DFT results

Q: What does PBEsol give for Hg₃Pb₂S₄Se (space group Imm2, No. 44)?
A: The mean electron mass is 0.33 m_e.

Task: estimate the HSE06+D3(BJ) result for C4H20B4Cl2N2O6 (space group P-1) (at 3 GPa) (remark: doubtful).
Answer: mean electron mass 8.97 m_e

Task: estimate the r2SCAN+D3(BJ) result for BrClIn₂Te₂ (space group Cm, No. 8).
Answer: mean electron mass 0.33 m_e

Q: What does LDA give for Ca₂HgO₃ (space group P-3m1, No. 164)?
A: The mean electron mass is 0.35 m_e.

Task: estimate the HSE06 result for Cs2HAuCl6 (space group I4/mmm).
Answer: mean electron mass 1.76 m_e

Task: estimate the HSE06 result for Cu₂GaInS₄ (space group I-42m, No. 121) (at 1.5 GPa).
Answer: mean electron mass 0.18 m_e

Task: estimate the GLLB-SC result for CdTe (space group P4₂/mnm, No. 136).
Answer: mean electron mass 0.10 m_e
When CdTe (F-43m) is measured, the electron mass is 0.11 m_e (density-of-states).

Task: estimate the r2SCAN+rVV10 result for Ga₃InP₄ (space group P-4m2, No. 115) (on the lattice of InAl3P4) (remark: doubtful).
Answer: mean electron mass 0.20 m_e

Task: estimate the PBEsol result for Cd₅Mg₂S₅Se₂ (space group Cm, No. 8).
Answer: mean electron mass 0.14 m_e

Q: What does PBEsol+D3(BJ) give for C₈H₈N₂O₂ (space group C2/c, No. 15) (at 4.5 GPa)?
A: The mean electron mass is 1.47 m_e.

Task: estimate the MS1 result for Ag₃C₆CoN₆ (space group P-31m, No. 162).
Answer: mean electron mass 1.32 m_e

Q: What does r2SCAN+D4 give for C₅H₃I₂N (space group Fmm2, No. 42) (at 1 GPa)?
A: The mean electron mass is 0.81 m_e.

Q: What does PBEsol give for a freestanding sheet of BiSbSe₃?
A: The mean electron mass is 0.11 m_e.

Task: estimate the rev-vdW-DF2 result for As₂S₂Se (space group R3m, No. 160) (on the lattice of Sb2S2Se) (remark: doubtful: the gap is so narrow that the bands may be inverted).
Answer: mean electron mass 0.18 m_e

Task: estimate the HSE06 result for LaN₂OTa (space group Fmmm, No. 69) (-0.75% biaxial strain in the (001) plane) (remark: doubtful).
Answer: mean electron mass 0.37 m_e

Task: estimate the SOGGA result for La3In3Se2S4 (space group P1).
Answer: mean electron mass 0.78 m_e

Q: What does LDA give for OZn (+0.75% shear strain between [11-20] and [1-100])?
A: The mean electron mass is 0.15 m_e.
Measurements on unstrained OZn (P63mc) find an electron mass of 0.26 m_e.

Task: estimate the PBEsol result for K4CdAs2 (space group R-3m).
Answer: mean electron mass 0.23 m_e

Q: What does PBEsol give for Pb₄SrTe₅ (space group R-3m, No. 166) (-0.8% biaxial strain in the (0001) plane)?
A: The mean electron mass is 0.15 m_e.

Task: estimate the mBEEF result for β-BeO (+3% biaxial strain in the (100) plane).
Answer: mean electron mass 0.57 m_e

Q: What does r2SCAN+rVV10 give for C₁₈H₁₀Cl₂ (space group P-1, No. 2) (remark: doubtful)?
A: The mean electron mass is 4.35 m_e.

Q: What does optPBE-vdW give for C₆H₉TlF₃NO (space group P2₁/c, No. 14) (remark: doubtful)?
A: The mean electron mass is 3.64 m_e.

Q: What does HSE06+D3 give for C2H7N3O2 (space group P-1) (-1.2% biaxial strain in the (010) plane)?
A: The mean electron mass is 3.17 m_e.

Q: What does rVV10 give for ClF₃Ge (space group Cmc2₁, No. 36) (at 3 GPa)?
A: The mean electron mass is 0.55 m_e.

Task: estimate the r2SCAN result for PtN2 (space group Pa-3).
Answer: mean electron mass 0.57 m_e

Q: What does OFR2 give for As₂BiCd₄K₄Sb (space group I4mm, No. 107) (remark: doubtful: the gap is so narrow that the bands may be inverted)?
A: The mean electron mass is 0.05 m_e.

Task: estimate the r2SCAN result for Ag3VTe4 (space group P-43m) (remark: doubtful).
Answer: mean electron mass 3.16 m_e

Q: What does r2SCAN give for CaPbTe₂ (space group P4/mmm, No. 123)?
A: The mean electron mass is 0.15 m_e.

Q: What does r2SCAN give for CoGaInO₆Sc (space group R3, No. 146) (remark: doubtful)?
A: The mean electron mass is 2.63 m_e.

Q: What does HLE17 give for NaNbS₂ (space group P-6m2, No. 187) (-3% biaxial strain in the (0001) plane)?
A: The mean electron mass is 0.62 m_e.

Task: estimate the SCAN result for AlAs₄Ga₅P₂ (space group Pmm2, No. 25) (+1.8% shear strain between [010] and [001]) (remark: doubtful).
Answer: mean electron mass 0.09 m_e

Q: What does r2SCAN-L give for chalcopyrite AgAlTe₂ (+1.5% biaxial strain in the (100) plane)?
A: The mean electron mass is 0.14 m_e.